With PBEsol, we obtain for the non-close-packed step running along [11-2] on the (111) surface of scandium trialuminide (L12 structure, unreconstructed, one layer high, from the vicinal (132) surface with terraces 5.8 Å wide, lowest-energy edge termination in PBEsol at midway chemical potentials, whose least coordinated atom is Sc with 6 neighbours, with 0.33 more Sc atoms per period than the crystal and its terraces would have, for the Al atom with 11 neighbours within 3.46 Å) a displacement Δz from the ideal bulk site along the outward normal of the vicinal surface of 0.07 Å and an average relative bond-length change Δd/d_bulk of 0.5 %.

With HSE06 ΔSCF, we obtain for a Si atom (bonded to 2 O at 1.61 to 1.65 Å and 2 N at 1.72 to 1.76 Å; 0.4 Å into the amorphous SiO2 from the interface) in a stack of SiO2/Si3N4 (model 2) (remark: atoms' shifts narrowly missed their lab check; one small model of the interface; the frozen core made Si's shifts 12% too large in test molecules; includes this model's interface dipole) a Si 2p XPS peak shift towards higher binding energy from the average position inside the amorphous Si3N4 of 1.02 eV.

Calculations on the aqueous cleavage of the Si-N bond of Si(NHSiH3)3-NH2 (a cluster model of silicon nitride) by HF2⁻ (3 further explicit waters, etchant at 1 mol/L, associative path) with B3LYP-D4/C-PCM (remark: this method missed its lab check; ωB97M-V's Si-N barriers are far below those from measured etch rates) yield a rise in G at 25 °C evaluated between the same two points as the ωB97M-V barrier of 44.3 kJ mol⁻¹.

Calculations on the reaction Mo(cht)(CO)3 → C10H7MoO3* + H* (by C-H scission, with the H going to the surface's N; Mo(cht)(CO)3 = tricarbonyl(cycloheptatriene)molybdenum) on bare TiN(100) surface (1.16 nm² supercell) with r²SCAN+rVV10 (remark: this method missed its lab check on barriers) yield a TS energy relative to separated reactants of -0.57 eV.